DFT results

4H-SiC (P63mc), Be on Si's site next to Ga on Si's site, 4H polytype, charge 0, spin 1/2, on the hexagonal site of Si and the hexagonal site of Si, about C1 symmetry, nucleus: C with 1 Be at 1.83 Å, 2 Si at 1.84 to 1.86 Å and 1 Ga at 2.09 Å, 3.1 Å from the atom with the most spin by HSE06 (remark: not fully relaxed; probably depends on the cell's size) → A_iso(¹³C) 6.30 MHz, dipolar ¹³C hyperfine coupling constant T (A∥ = a_iso + 2T) 7.84 MHz, net unpaired spin inside the atomic Voronoi polyhedron 0.057 electrons, net s-electron spin within the atom's projector augmented-wave sphere 0.002 electrons, PAW-sphere p spin population of the atom 0.036 electrons
C (Fd-3m), Li on C's site, charge -1, spin 1, about Cs symmetry, nucleus: C with 3 C at 1.47 to 1.49 Å and 1 Li at 1.68 Å, 2.85 Å from the atom with the most spin by DD-PBE0 on HSE06 geometries → A_iso(¹³C) 14.9 MHz, dipolar ¹³C hyperfine coupling constant T (A∥ = a_iso + 2T) 8.54 MHz, net unpaired spin inside the atomic Voronoi polyhedron 0.134 electrons